First-principles data

Sr2LaZn3 in Cmmm was studied in DFT-r2SCAN, where its CIELAB lightness L* equals 83, its colour parameter a* equals -6, its CIE b* equals 4 and its C* equals 7. ordered Ba0.5Sr2.5Au2 in C2/m was studied in DFT-r2SCAN, where its CIELAB lightness L* equals 83, its colour parameter a* equals -8, its CIE b* equals 27 and its C* equals 28. Within DFT-r2SCAN, Mg4Au2In in R-3m is found to have a CIELAB lightness L* of 91, a colour parameter a* of -2, a CIE b* of -1 and a C* of 2. Within DFT-r2SCAN, TbTiSi in P4/nmm is found to have a CIELAB lightness L* of 75, a colour parameter a* of -1, a CIE b* of -2 and a C* of 3. Within DFT-r2SCAN, Nb2Ir9Cu in P4/mmm is found to have a CIELAB lightness L* of 83, a colour parameter a* of 1, a CIE b* of -3 and a C* of 4. ScNb5C6 in C2/m was studied in DFT-r2SCAN, where its CIELAB lightness L* equals 65, its colour parameter a* equals 6, its CIE b* equals -2 and its C* equals 7. CaPd2Sn2 in P4/nmm was studied in DFT-r2SCAN, where its CIELAB lightness L* equals 86, its colour parameter a* equals -2, its CIE b* equals 19 and its C* equals 19. Within DFT-r2SCAN, Y2Pd3Ga4Al in P-4m2 is found to have a CIELAB lightness L* of 79, a colour parameter a* of 6, a CIE b* of 14 and a C* of 15. CmAg5 in F-43m was studied in DFT-r2SCAN, where its CIELAB lightness L* equals 83, its colour parameter a* equals 0.00, its CIE b* equals 8 and its C* equals 8. Y6CuSe3S2 in C2/m was studied in DFT-r2SCAN, where its CIELAB lightness L* equals 67, its colour parameter a* equals 4, its CIE b* equals 21 and its C* equals 21. MgMoB4 in Immm was studied in DFT-r2SCAN, where its CIELAB lightness L* equals 72, its colour parameter a* equals 2, its CIE b* equals 12 and its C* equals 12. Within DFT-r2SCAN, Zr5Ge2Si2 in Cmce is found to have a CIELAB lightness L* of 74, a colour parameter a* of 1, a CIE b* of 2 and a C* of 2. Pt2In2Ga in Immm was studied in DFT-r2SCAN, where its CIELAB lightness L* equals 79, its colour parameter a* equals 0.00, its CIE b* equals 6 and its C* equals 6. Hf3Cu4Si2 in P-62m was studied in DFT-r2SCAN, where its CIELAB lightness L* equals 77, its colour parameter a* equals 0.00, its CIE b* equals -1 and its C* equals 1. Within DFT-r2SCAN, Ca3ScHf2As6 in C2/m is found to have a CIELAB lightness L* of 70, a colour parameter a* of -6, a CIE b* of 14 and a C* of 15. Cr2Rh3 in I4/mmm was studied in DFT-r2SCAN, where its CIELAB lightness L* equals 85, its colour parameter a* equals 2, its CIE b* equals 3 and its C* equals 4. Within DFT-r2SCAN, Mg5Ag in R32 is found to have a CIELAB lightness L* of 95, a colour parameter a* of 0.00, a CIE b* of 0.00 and a C* of 1. Within r²SCAN+rVV10, CuIn3As2Se2 in P-4m2 is found to have a CIELAB lightness L* of 64, a colour parameter a* of 0.00, a CIE b* of 0.00 and a C* of 0.00. BaSr2Ga2Ge2 in Immm was studied in DFT-r2SCAN, where its CIELAB lightness L* equals 72, its colour parameter a* equals -3, its CIE b* equals -2 and its C* equals 3. Y8PtIn2 in C2/m was studied in DFT-r2SCAN, where its CIELAB lightness L* equals 77, its colour parameter a* equals 1, its CIE b* equals 6 and its C* equals 7. Within DFT-r2SCAN, NiRh3Ga2 in P4/mmm is found to have a CIELAB lightness L* of 82, a colour parameter a* of 0.00, a CIE b* of 2 and a C* of 2. ScZn2 in Imma was studied in DFT-r2SCAN, where its CIELAB lightness L* equals 75, its colour parameter a* equals 5, its CIE b* equals 9 and its C* equals 10. Mg3InSn2 in Cmmm was studied in DFT-r2SCAN, where its CIELAB lightness L* equals 91, its colour parameter a* equals -3, its CIE b* equals 3 and its C* equals 4. Within DFT-r2SCAN, LaY2Al9 in R-3m is found to have a CIELAB lightness L* of 83, a colour parameter a* of 2, a CIE b* of 0.00 and a C* of 2. Within DFT-r2SCAN, YIrB4 in Pbam is found to have a CIELAB lightness L* of 67, a colour parameter a* of 1, a CIE b* of -3 and a C* of 3. Within DFT-r2SCAN, ordered In0.25Ga0.625Al0.125 in P-1 is found to have a CIELAB lightness L* of 93, a colour parameter a* of 0.00, a CIE b* of -1 and a C* of 1. SrMg2Cu2 in C2/m was studied in DFT-r2SCAN, where its CIELAB lightness L* equals 88, its colour parameter a* equals -1, its CIE b* equals 11 and its C* equals 11. Within DFT-r2SCAN, Y2IrSn6 in Cmmm is found to have a CIELAB lightness L* of 76, a colour parameter a* of 1, a CIE b* of 2 and a C* of 2. Within DFT-r2SCAN, Cu3Ir3S8 in R-3m is found to have a CIELAB lightness L* of 63, a colour parameter a* of -1, a CIE b* of -2 and a C* of 2. K3In2Bi2 in Immm was studied in r²SCAN+rVV10, where its CIELAB lightness L* equals 63, its colour parameter a* equals 2, its CIE b* equals -7 and its C* equals 8. NiPdTe4 in P2/m was studied in r²SCAN+rVV10, where its CIELAB lightness L* equals 88, its colour parameter a* equals -1, its CIE b* equals 4 and its C* equals 5. ZrRuZn2 in Pmmn was studied in DFT-r2SCAN, where its CIELAB lightness L* equals 79, its colour parameter a* equals 1, its CIE b* equals 1 and its C* equals 2.